Calculated properties

Compound, System, Theory, Computed smallest direct gap [eV]
Bi2Te3, "free-standing 2D crystal, bilayer, parallel stacking, Te above subsurface Te", LDA, 0.550